{"compound": "monoclinic Ga₂AlInAs₂Sb₂", "space_group": "No. 6", "system": "3/3 SL", "method": "DFT (PBE)", "calculated VBM–CBM gap [eV]": 0.3}